Calculated properties

Q: What does SevenNet-l3i5 (machine-learned potential) give for OsCsF6 in R-3m (+1% uniaxial strain along [1-100])?
A: The energy difference ΔE with respect to the unstrained lattice is 0.154 meV atom⁻¹ and the uniaxial stress (tension positive) is 0.248 GPa.